Calculated properties

With rev-vdW-DF2, we obtain for the reaction Ru(cod)(CO)* → Ru(cod)* + CO* on Ru(0001) (cod: 1,5-cyclooctadiene) (remark: an earlier saddle may be higher) a length of the breaking Ru-O bond in the transition state of 2.52 angstrom, a modulus of the imaginary harmonic frequency of the transition structure on a rigid slab of 87 cm⁻¹, a net atomic Bader charges summed over the adsorbate in the transition state of -0.17 e and a ZPE(TS) − ZPE(reactant state) of -0.08 eV.